compound; case; functional; remark; result
Ge₁₇As₃₁Te₂₃Se₂₉ glass (at.%); -; r²SCAN+rVV10; a learned potential made the glass; "electronic dielectric constant 10.8; static dielectric constant 15.7"
Al₀.₄₁Sr₀.₂₃Lu₀.₁₉Hf₀.₁₇O₀.₈₁₃N₀.₄₃₈ glass; -; r²SCAN with HSE06's shift; a learned potential made the glass; "computed Tauc gap 4.007 eV; refractive index at 633 nm 2.012"
(SrO)₀.₅₁₆(SiO₂)₀.₄₃₂(Y₂O₃)₀.₀₅₃ glass; -; a learned potential; -; "density 3.822 g/cm³; number density 65.326 atoms/nm³; mean coordination of the cations 5.676"
glassy Co₅₃Fe₂₇Zr₁₄Si₆ (at.%); -; r²SCAN; "a learned potential made the glass; some cells are partly ordered"; "harmonic heat capacity (500 K) 0.399 J/(g K); harmonic heat capacity (600 K) 0.402 J/(g K)"
Ta₂₈.₅₇O₇₁.₄₃ glass (at.%); fluorine-for-oxygen substitution; HSE; "this method failed its lab check; a learned potential made the glass"; standard deviation over sites of the transition level above valence band (+1/0) 0.13 eV
Ge₂₅Se₈S₆₇ glass (at.%); -; r²SCAN+rVV10; a learned potential made the glass; "electronic dielectric constant 4.41; static dielectric constant 5.58"
glassy Fe₇₀Ta₁₈P₁₂ (at.%); -; r²SCAN; a learned potential made the glass; "density 9.720 g/cm³; mean coordination 12.495; mean bond length 2.643 Å; formation energy -0.048 eV/atom"
(ZrO₂)₀.₈₂₄(Ta₂O₅)₀.₁₇₆ glass; -; r²SCAN; a learned potential made the glass; static dielectric constant 22.094
Sb₁₆Te₃₄Se₅₀ glass (at.%); -; r²SCAN+rVV10; "a learned potential made the glass; this method failed its lab check; its conductivities tend to be low"; "Allen-Feldman thermal conductivity at 300 K 0.144 W/(m K); thermal diffusivity at 300 K 0.116 mm²/s"
Ge₁₂As₂₃Sb₂₅Se₄₀ glass (at.%); -; r²SCAN; a learned potential made the glass; static dielectric constant 16.108
glassy Fe₆₂Zr₁₀Si₂₀B₈ (at.%); -; r²SCAN; a learned potential made the glass; density 6.71 g/cm³
(Al₂O₃)₀.₆₂₂(SiO₂)₀.₃₁₉(P₂O₅)₀.₀₅₉ glass; -; r²SCAN with HSE06's shift; a learned potential made the glass; "computed Tauc gap 5.949 eV; refractive index at 633 nm 1.621"